DFT results

Within HSE06, an oxygen vacancy next to yttrium substituting for zirconium in monoclinic ZrO$_{2}$ (charge 0, spin 1/2, on the O site with 3 Zr at a mean 2.09 Å, about C1 symmetry, nucleus: O with 3 Zr at 2.11 to 2.30 Å and 1 Y at 2.29 Å, 4.52 Å from the atom with the most spin) is found to have a principal ¹⁷O hyperfine value (smallest in size) of -1.81 MHz, a principal ¹⁷O hyperfine value (middle in size) of -2.18 MHz, a principal ¹⁷O hyperfine value (largest in size) of -11.5 MHz and a core-polarization part of the isotropic ¹⁷O hyperfine coupling of 1.86 MHz.
Within HSE06, magnesium substituting for zinc next to copper substituting for zinc in wurtzite ZnO (charge +1, spin 1, about C1 symmetry, nucleus: O with 1 Cu at 1.89 Å and 3 Zn at 1.99 to 2.04 Å, 1.89 Å from the atom with the most spin) is found to have a principal ¹⁷O hyperfine value (smallest in size) of 2.38 MHz, a principal ¹⁷O hyperfine value (middle in size) of -7.36 MHz, a principal ¹⁷O hyperfine value (largest in size) of -28.6 MHz and a core-polarization part of the isotropic ¹⁷O hyperfine coupling of 11.5 MHz.
An interstitial hydrogen atom next to calcium substituting for hafnium in baddeleyite-type HfO$_{2}$ (charge 0, spin 1/2, about C1 symmetry, nucleus: O with 3 Hf at 2.10 to 2.15 Å and 1 O at 2.31 Å, 2.31 Å from the atom with the most spin) was studied in HSE06 (remark: this charge is never the stable one), where its principal ¹⁷O hyperfine value (smallest in size) equals 0.00 MHz, its principal ¹⁷O hyperfine value (middle in size) equals 0.97 MHz, its principal ¹⁷O hyperfine value (largest in size) equals -160 MHz and its core-polarization part of the isotropic ¹⁷O hyperfine coupling equals 45.6 MHz.
Technetium substituting for germanium in tetragonal GeO$_{2}$ (charge -1, spin 1, about D2h symmetry, nucleus: O with 3 Ge at 1.87 to 1.92 Å, 3.94 Å from the atom with the most spin, mean of 8 alike) was studied in HSE06, where its principal ¹⁷O hyperfine value (smallest in size) equals -1.02 MHz, its principal ¹⁷O hyperfine value (middle in size) equals -1.07 MHz, its principal ¹⁷O hyperfine value (largest in size) equals -1.81 MHz and its core-polarization part of the isotropic ¹⁷O hyperfine coupling equals 0.07 MHz.